DFT results

ωB97M-V//ωB97X-D3(BJ) run on formation of the Cl⁺ fragment ion from gaseous InClI⁺ by neutral loss of InI (remark: not checked against measurements) finished: ΔE of dissociation at 0 K = 7.33 eV
r²SCAN+rVV10 run on a-Si3N4 surface model with 4.3 NH2 sites and 4.3 NH sites per nm², etch step (*N)SiF3 + HF(g) + NH3(g) → *NH + NH3(g) + SiF4(g) (HF breaking the last Si-N back bond, with NH3 as the proton's relay; once the site has reacted with 2 HF; the site also has a dative bond to *NH2), at the Si that starts bonded to F at 1.61, F at 1.61, F at 1.63, N at 1.73 and N at 2.15 Å, whose 1.73 Å bond breaks, 1.16 nm² cell (remark: not checked against measurements; its edge-sharing tetrahedra may be unusually reactive; one patch of a glass that a learned potential made; one site of one small amorphous model; the by-product is still bonded; the surface is metastable, as it has a lower form) finished: final-state energy relative to the separated reactants (products still adsorbed) = -1.49 eV, desorption energy E_des of both gas-phase products = 0.95 eV
harmonic transition-state theory on r²SCAN+rVV10//rev-vdW-DF2 run on the reaction Ta(Cp)* + H* → Ta* + CpH* on Al-terminated Al3Ta(110) (remark: the same calculation in rev-vdW-DF2 missed its lab check on barriers; only an estimate, as no saddle converged) finished: log10 of the forward rate coefficient in s⁻¹ per surface site at 200 °C, for unit coverages of the reactants = -21.1, log10 of the forward rate coefficient in s⁻¹ per surface site at 300 °C, for unit coverages of the reactants = -14.9, log10 of the forward rate coefficient in s⁻¹ per surface site at 400 °C, for unit coverages of the reactants = -10.5, log10 of the reverse rate coefficient in s⁻¹ per surface site at 300 °C, for unit coverages of the reacting species = 9.3
PBEsol ΔSCF on r²SCAN+rVV10 geometries run on GaAs(110), with one OH on each top Ga and one H on each top As, Cl atom (in ClMoO2; bonded to Mo) of the adsorbed product of the step O-H* + MoO2Cl2 → O-MoO2Cl* + HCl, coverage 0.74 per nm² (remark: its lab check passed, but had no case like this; the surface is metastable, as it has a lower form; the product may have lower forms; less sure, as electrons probably drifted into a level that the hole pulls down) finished: binding energy E_b of the chlorine 2p3/2 level with respect to the vacuum level of the surface without adsorbates (calibrated to one measured line) = 204.47 eV
transition-state theory on rev-vdW-DF2//r²SCAN+rVV10 run on amorphous HfO2 with 6.7 OH per nm², reaction Hf(NMe2)4 → HfC8H24N4(H)* (in which the surface's O-H bond parts, with what it took from the surface in brackets; Hf(NMe2)4 = tetrakis(dimethylamido)hafnium) at a full inhibitor layer of (dimethylamino)trimethylsilane (bound by SiMe3(NMe2) + H* → SiC3H9* + C2H7N; 2.5 per nm²), less one molecule per cell,, 1.19 nm² cell, gas at 10 Pa (remark: not checked against measurements; from a constrained structure, not a true saddle; one patch of a glass that a learned potential made; with estimated vibrations) finished: log10 of the rate constant from the adsorbed state in s⁻¹ at 250 °C = 6.7
a collision-limit estimate on PBE0-D3(BJ) run on gas-phase reaction HfCl4(NH3) → HfCl4 + NH3 (remark: not checked against measurements) finished: log10 of an upper bound on the high-pressure rate constant in s⁻¹ at 200 °C = 6.7, log10 of an upper bound on the high-pressure rate constant in s⁻¹ at 300 °C = 8.4, log10 of an upper bound on the high-pressure rate constant in s⁻¹ at 400 °C = 9.7
r²SCAN+rVV10 run on HfF4(100) facet, reaction Hf(CH3CN)* + 4 F* → Hf vacancy + HfF4(CH3CN)(g) at a top Hf atom (originally bonded to 6 F), 1.52 nm² cell (remark: not checked against measurements) finished: etch product desorption energy = 4.51 eV
DD-PBE0 on HSE06 geometries run on Si2N2O (space group Cmc21), C on N's site, charge 0, spin 1/2, about C1 symmetry finished: combined contribution of all carbon atoms to the net spin magnetisation = 0.81 electrons, combined contribution of all nitrogen atoms to the net spin magnetisation = 0.08 electrons, combined contribution of all oxygen atoms to the net spin magnetisation = 0.06 electrons, combined contribution of all silicon atoms to the net spin magnetisation = 0.06 electrons
optB86b-vdW on r²SCAN geometries run on CuAl2 (copper dialuminide) (space group I4/mcm), gold diffusion via vacancies, on Al's site, paired with a vacancy of Al, rich limits set by the pure elements or spontaneous vacancies, ignoring other compounds (remark: the same calculation in r2SCAN missed its lab check; an upper bound; diffusion in real samples may be far faster) finished: Cu-rich activation energy for diffusion via equilibrium vacancies = 1.39 eV, Al-rich activation energy for diffusion via equilibrium vacancies = 1.63 eV
r²SCAN+rVV10 run on free-standing (010) slab of nonpolar orthorhombic (Pbcn) ZrO2 with 2 cation layers, indexed on a 5.0 × 5.6 × 5.2 Å cell, bare (remark: not checked against measurements; the Pbcn crystal isn't quite a minimum; the film left that phase as it relaxed, and what it became depends on the search) finished: ⟨d_M–O⟩ for surface μ_2-O = 2.02 angstrom, mean QTAIM charge of surface O with 2 nearest-neighbour cations = -1.27 e, ⟨d_M–O⟩ for surface μ_3-O = 2.12 angstrom, mean QTAIM charge of surface O with 3 nearest-neighbour cations = -1.33 e
r²SCAN+rVV10 run on free-standing (01-11) film of 6 cation layers cut from hexagonal (P-3m1) La2O3, indexed on a 3.9 × 3.9 × 6.1 Å cell, bare (remark: not checked against measurements) finished: mean nearest-neighbor cation–anion distance in cation layer 1 from the surface (two-face average) = 2.409 angstrom, mean nearest-neighbor cation–anion distance in cation layer 2 from the surface (two-face average) = 2.447 angstrom, mean nearest-neighbor cation–anion distance in cation layer 3 from the surface (two-face average) = 2.446 angstrom
DD-RSH-CAM run on sapphire (aluminum(III) oxide), interstitial manganese atom (remark: a lower state may be missing; less sure for a partly filled d or f shell; a charge may not be stable; an unsure finite-size correction; the carriers may be the host's own; the host's gap may be too wide; this method missed its lab check) finished: (+5/+4) defect level above the top of the valence band = 0.21 eV, (+5/+4) defect level below the bottom of the conduction band = 9.77 eV
DFT (r2SCAN) run on quartz (silicon(IV) oxide) (space group P3221), interstitial hydrogen atom, charge +1, atom: Si with 4 O at 1.58 to 1.76 Å, 2.3 Å from the defect finished: ground-state partial charge on silicon from Bader analysis = 3.22 e, defect-induced change in the Bader charge on silicon = -0.01 e
ωB97M-V/SMD//B3LYP-D4 run on third transition state in the aqueous cleavage of the Si-N bond of Si(NH2)F2-N(SiH3)2 (a cluster model of silicon nitride) by F⁻, 3 further explicit waters, etchant at 1 mol/L, associative path; at this point: H transfer finished: Wiberg bond order (WBO) of the silicon–nitrogen bond to the leaving group = 0.45, IAO net charge q(Si) of the central atom = 1.89 e, partial charge on the leaving nitrogen from intrinsic atomic orbital analysis = -1.18 e
HSE06 on r²SCAN geometries run on amorphous InGaZnO4 (cooled at 270 K/ps), O atom (bonded to 2 In and 1 Ga at 1.84 to 2.21 Å), defect-free, quenched sample 2 (remark: such values missed their lab check; a learned potential made the glass) finished: ¹⁷O quadrupolar coupling constant C_Q = 3.48 MHz
RPBE//rev-vdW-DF2 run on reaction Co(Cp)* → Co(cyclo[CCHCHCHCH])* + H* on Al/Co-terminated CoAl(110) (remark: this method puts whole depositions too far uphill; may include the slab's own magnetism) finished: energy of reaction with all species adsorbed separately = 0.63 eV